Compound & Space group & Case & Theory & Remark & N↑ − N↓ in the atom's Voronoi cell [electrons] \\
\hline
monoclinic HfO$_2$ & - & Zr at the Hf position next to Ba at the Hf position ($\mathrm{Zr_{Hf}}$–$\mathrm{Ba_{Hf}}$), charge -1, spin 1/2, about C1 symmetry, nucleus: Hf with 7 O at 1.98 to 2.31 Å, 2.29 Å from the atom with the most spin & DD-PBE0 on HSE06 geometries & this charge is never the stable one & -0.012 \\
4H-SiC & P6$_3$mc & vanadium at the Si position next to a C-on-Si antisite defect, 4H polytype, charge -1, spin 1, on the quasi-cubic site of Si and the quasi-cubic site of Si, about C1 symmetry, nucleus: Si with 4 C at 1.85 to 1.91 Å, 3.17 Å from the atom with the most spin & r2SCAN on HSE06 geometries & - & 0.010 \\